Calculated properties

PBE run on GaW₄S₈ (F-43m, no. 216), +1.5% biaxial strain in the (001) plane, other dimensions held (remark: doubtful: the average over energy may be far from the value at the Fermi level itself, and can even change the other way) finished: D(E) averaged from about 0.4 eV below to about 0.4 eV above E_F = 0.378 states/eV per atom